According to r²SCAN, Zn3Zr2Y3 (#71) has a modulus of rigidity (G) of 42.1 GPa, a Young's modulus (Y) of 106 GPa, a Poisson coefficient of 0.26, a D_calc of 5.89 g/cm3, a bulk modulus (K) of 72.6 GPa and an AU of 0.45.